Ag5CdHf6 in #35; r2SCAN meta-GGA; volume 19.6 Å³ per atom